Computed values

An O atom (bonded to 2 In, 1 Ga and 1 Zn; 2.96 Å from the defect) at an O vacancy holding one H (charge -1; as H on metal; the missing O was bonded to 1 In, 1 Ga and 1 Zn; nearest metals Ga at 1.8 Å, Zn at 2.1 Å, In at 2.6 Å, Zn at 2.7 Å and Zn at 3.3 Å) in InGaZnO4 in the amorphous state was studied in r²SCAN (remark: not checked against measurements; a learned potential made the glass; it may ionize in a larger cell; metals trap two of the electrons, and in HSE06 such forms are almost never as stable as charge +1; includes a lasting rearrangement of the glass; without the cell's charged background, about 0.2 eV higher per unit of positive charge; with the core hole its sign may differ), where its initial-state O 1s binding-energy shift (relative to its element's mean in the defect-free film) equals 0.01 eV and its initial-state O 1s binding-energy shift (relative to the same atom without the defect) equals -0.24 eV.